{"compound": "monoclinic Mo₅Na₄Nb₄O₂₇", "space_group": "C2", "method": "r2SCAN", "formation enthalpy [eV atom⁻¹]": -2.40}
{"compound": "PbFCl-type zirconium oxysulfide", "method": "HSE06", "formation enthalpy [eV atom⁻¹]": -2.67}
{"compound": "Ba2LaSbO6", "space_group": "C2/m", "method": "r2SCAN", "formation enthalpy [eV atom⁻¹]": -2.86}
{"compound": "hexagonal In₂O₁₂P₃Sb", "space_group": "P6₃", "method": "r2SCAN", "formation enthalpy [eV atom⁻¹]": -2.18}